1. K$_{7}$NaNb$_{8}$O$_{16}$F$_{16}$ in Pm: r2SCANh computed band-gap energy (incl. SOC) 3.81 eV, decomposition energy (negative if stable) 30 meV atom⁻¹
2. Ba$_{2}$CeS$_{4}$ in Pbam: r2SCAN+rVV10 computed E$_{g}$ 1.39 eV
3. Sr$_{2}$Rh$_{3}$Al$_{10}$Si$_{4}$ in I4/mmm: DFT-r2SCAN computed E$_{g}$ 0.00 eV
4. MoB$_{2}$O$_{6}$ in C2: DFT-HSE06 magnetization M 0.00 μ_B/atom
5. Ge$_{3}$N$_{4}$ in P31c: r2SCAN, Reuss's bound at 300 K bulk modulus in the Reuss approximation at T = 300 K from the r2SCAN meta-GGA 182.5 GPa; vs measured: bulk modulus = 178 GPa (α)
6. LiBa$_{2}$SrGaP$_{2}$H$_{2}$S(103) surface in Pmm2: DFT-r2SCAN (remark: may be polar) surface energy per unit area 0.56 J/m²
7. Sr3FeVReO9 in P3m1: DFT-r2SCAN incompressibility 176 GPa
8. MgPtBi in F$\bar{4}$3m: r2SCAN+rVV10 theoretical density 10.66 g/cc, decomposition energy (negative if stable) 12 meV atom⁻¹, cohesive energy per atom 4.07 eV per atom, N(E$_{F}$) 0.37 per eV per atom